formula	case	theory	remark	result
Si(100)-(2×1), with one H on each dimer atom	etch step (*Si)2(*SiH)SiH + F2(g) → (*Si)2SiHF + *SiHF (F2 breaking the Si-Si dimer bond; doped with As; As in place of a subsurface Si, two bonds from the site), 1.18 nm² cell	HSE06-D3(BJ)//r²SCAN+rVV10	a state is metallic, and so sensitive to the k-mesh; for very heavy doping, and the dopant's effect is uncertain by about 0.1 eV; its electronic state is in doubt; its k-points omit Γ, so the gap may be too wide	theoretical post-step slab gap (thin slab, incl. surface states, free of gaseous products) 0.04 eV
OH-terminated m-HfO2(001) (7.6 bridging OH nm⁻²)	C atom (bonded to 3 H and C; 4.4 Å above the adsorbate-free surface's top heavy atom) of intact adsorbed acetylacetone (enol), surface coverage 0.95 nm⁻²	HSE06 ΔSCF on r²SCAN+rVV10 geometries	its lab check passed, but had no case like this; at best metastable, as a reacted form is lower	EB(C 1s) (adsorbate-free surface E_vac = 0, calibrated to one experimental line) 291.02 eV
a-La2O3/a-HfO2 interface with a nearby oxygen vacancy	within a-HfO2, 3.2 Å beyond interface 1, first shell of 4 Hf	HSE06	one site in one model	net spin magnetic moment in charge state 0 0.00 μ_B; shortest Hf-Hf distance across the vacancy in charge state 0 3.28 angstrom
AlN(10-10) surface with each top-layer Al capped by one NH2 and each top-layer N by one H	band of the bend of NH bonded to three Al (the lower in wavenumber of 2 such; 2 modes per cell) at the reacting site before the step N-H* + SiMe3(NMe2) → N-SiMe3* + HNMe2, 0.9 nm² supercell	r²SCAN+rVV10	not checked against measurements	surface-normal component of the infrared intensity per cell 0.2 km/mol
O/Mo(110) (2×1), θ = 0.5 ML, threefold-hollow adsorption	one impact of a neutral 50 eV Ar atom, impact at θi = 75°, aimed 1.74 Å off O lying 1.1 Å above the top and 1.92 Å off O lying 1.1 Å above the top, slab held at 0 K, depths counted downward from the highest host atom, negative above it	r²SCAN molecular dynamics	one trajectory, not a mean	potential energy change ΔV at 0.8 fs along the trajectory -0.03 eV; potential energy change ΔV at 5 fs along the trajectory 0.01 eV; potential energy change ΔV at 9.2 fs along the trajectory 0.11 eV; potential energy change ΔV at 13.4 fs along the trajectory 0.20 eV; potential energy change ΔV at 17.6 fs along the trajectory 0.18 eV; potential energy change ΔV at 21.8 fs along the trajectory 0.08 eV
gas-phase dissociation Sc(NMe2)3 → Sc(NMe2)2 + NMe2	-	B2GP-PLYP-D3(BJ)//ωB97X-D3(BJ)	not checked against measurements	bond dissociation energy at 0 K 3.79 eV
vacancy on the Ga site near the interface of Al2O3 and As-terminated In0.5Ga0.5As (001)	interface 1 (Al2O3 on the upper As-terminated (001) face of In0.5Ga0.5As), 5.4 Å into In0.5Ga0.5As, bonded to 4 As	HISS	one site in one model; a metastable level in HSE06; not converged with the cell's size; the same calculation in HSE06 missed its lab check	-1/-2 CTL relative to the In0.5Ga0.5As VBM 0.70 eV
cleavage of the Si–O bond in Si(CH3)(OH)2-OSiH3, a molecular model of low-k organosilicate glass, by aqueous H3PO4	6 extra explicit H2O, [etchant] = 1 M, associative pathway	LC-ωPBE-D3(BJ)/SMD//B3LYP-D4	this method missed its lab check	Gibbs free energy of activation ΔG‡ at 25 °C for the greatest climb from the reactants or any previously reached minimum 70.7 kJ/mol; log10(k_Eyring/s⁻¹) per bond at 25 °C with 1 mol/L etchant 0.4